Computed values

Compound; System; Functional; Remark; Ionic polarisation (point-charge model, formal valences) [μC cm⁻²]
BaTiO3 in the perovskite structure with 1 Ta and 1 N substituting for Ti and O, respectively, per 8 f.u.; lowest arrangement found, stress-free, space group Cm, pseudocubic axes a ≤ b ≤ c; r2SCAN+rVV10; "not checked against measurements; the cell is polar, so this may be a frozen ferroelectric's response; includes local shifts around the defects"; 22.5
rock-salt MgO with 4 Be for Mg in 16 formula units; one quasi-random cell, (111) film clamped to the lattice of TiN, space group P1, pseudocubic axes a ≤ b ≤ c; DFT (PBEsol); "not checked against measurements; for one orientation of the dopants; the film keeps a shear from its dopants' order; includes local shifts around the defects"; 51.6